Simulation summary

Calculations on one NH3 molecule in hydrogenated amorphous carbon (a-C:H, 36 at.% H, C96H54 cell) (at one cell's lowest site, centred 2.12 Å from the nearest atom of the undisturbed glass, closest contact H to C 2.11 Å) with PBE0-D3(BJ) on r2SCAN+rVV10 geometries (remark: not checked against measurements; the glass is a bond-switching model; for the intact gas, which may also react with the glass) yield an E(host + dissolved gas) − E(host) − E(free gas) of -0.08 eV.

With r2SCAN on r2SCAN+rVV10 geometries, we obtain for one triplet O2 molecule in non-crystalline SiCN hydrogenated to 21 at.% H (cell formula Si46N32C26H28) (at one cell's lowest site, centred 2.54 Å from the nearest atom of the undisturbed glass, closest contact O to H 2.47 Å) (remark: not checked against measurements; the glass is a bond-switching model; the search can miss sites where the gas takes an electron or reacts; for the intact gas, which may also react with the glass) an E(host + dissolved gas) − E(host) − E(free gas) of -0.10 eV.

Calculations on one N2 molecule in non-crystalline Ta2O5 (at one cell's lowest site, centred 2.46 Å from the nearest atom of the undisturbed glass, closest contact N to O 2.53 Å) with rev-vdW-DF2 on r2SCAN+rVV10 geometries (remark: not checked against measurements; a learned potential made the glass) yield an E(host + dissolved gas) − E(host) − E(free gas) of 0.38 eV.

With RPBE on r2SCAN geometries, we obtain for amorphous TaC with one added W atom (relaxed from the largest voids, mean over sites) (remark: not checked against measurements; a learned potential made the glass; the glass settled further at some sites) an E_sol vs. bulk W of -0.18 eV.

Calculations on an extra Cu atom in hydrogenated amorphous silicon, with 10% H (charge +1, Fermi level at mid-gap, mean over cells' lowest sites) with DD-PBE0 on r2SCAN geometries (remark: not checked against measurements; a learned potential made the glass; the glass settled further in some cells) yield an E_sol (ref. free Cu atom) of -3.23 eV.

Calculations on amorphous Si2N2O with one added Al atom (charge +3, Fermi level at mid-gap, mean over cells' lowest sites) with PBEsol on r2SCAN geometries (remark: not checked against measurements; a learned potential made the glass; the guest binds to a flaw of the glass in some cells) yield an E_sol vs. bulk Al of 2.36 eV and an E_sol (ref. free Al atom) of -1.45 eV.

With RPBE on r2SCAN geometries, we obtain for a Mo-for-Ni substitution in NiSi [Pnma] (rich limits set by the pure elements or spontaneous vacancies, ignoring other compounds) (remark: not checked against measurements) an E_sol(Mo), Ni-rich, μ_Mo = E_bulk(Mo) of 1.30 eV and an E_sol(Mo), Si-rich, μ_Mo = E_bulk(Mo) of 0.37 eV.

Calculations on a Ru-for-B substitution in ZrB2 [P6/mmm] (rich limits set by the pure elements or spontaneous vacancies, ignoring other compounds) with r2SCAN (remark: not checked against measurements; may not be converged with the cell's size) yield an E_sol(Ru), Zr-rich, μ_Ru = E_bulk(Ru) of 4.07 eV and an E_sol(Ru), B-rich, μ_Ru = E_bulk(Ru) of 5.67 eV.

Calculations on one fluorine atom captured by a single vacancy in Ni [Fm-3m] (ferromagnetic, F next to 9 Ni, including the vacancy's formation, F taken from F2 gas) with PBEsol on rescaled RPBE geometries (remark: not checked against measurements) yield a solution energy E_sol excluding zero-point energy of 0.67 eV and an E_sol incl. RPBE ZPE of 0.66 eV.

With DD-PBE0 on r2SCAN geometries, we obtain for amorphous SiO2 with one added Ca atom (charge 0, mean over cells' lowest sites) (remark: not checked against measurements; a learned potential made the glass) an E_sol (ref. free Ca atom) of -1.95 eV.

Calculations on Au on Sc's site in Al3Sc [Pm-3m] with RPBE on r2SCAN geometries (remark: not checked against measurements) yield a defect formation energy of dissolved Au, chemical potentials fixed by bulk Au and bulk Sc of 2.19 eV.

Calculations on interstitial Mo in Nb2N [P-31m] with optB86b-vdW on r2SCAN geometries (remark: not checked against measurements; a lower, disordered structure isn't counted) yield an impurity formation energy of Mo with μ_Mo = E_bulk(Mo) of 6.52 eV.

With r2SCAN+rVV10 on rescaled r2SCAN geometries, we obtain for interstitial O in Ni2Al3 [P-3m1] (most stable site, O next to 4 Al, host Ni displaced off the lattice sites, O taken from O2 gas) (remark: not checked against measurements) a solution energy E_sol excluding zero-point energy of -2.70 eV and a solution energy with zero-point vibrational energy (ZPVE) evaluated at the r2SCAN level of -2.68 eV.

Calculations on one chlorine atom captured by a single vacancy in Ru [P63/mmc] (Cl next to 9 Ru, including the vacancy's formation, Cl taken from HCl with release of H2) with RPBE on rescaled r2SCAN geometries (remark: not checked against measurements) yield a solution energy E_sol excluding zero-point energy of 4.75 eV and a solution energy with zero-point vibrational energy (ZPVE) evaluated at the r2SCAN level of 4.74 eV.

Calculations on interstitial B in RhSi [Pnma] (most stable site, B next to 4 Si and 5 Rh, B taken from α-rhombohedral B) with r2SCAN (remark: not checked against measurements) yield a solution energy E_sol excluding zero-point energy of 1.41 eV.

Calculations on a Ga-for-Ti substitution in TiSi2 [Fddd] with optB86b-vdW on r2SCAN geometries (remark: not checked against measurements) yield a defect formation energy of dissolved Ga, chemical potentials fixed by bulk Ga and bulk Ti of 3.84 eV.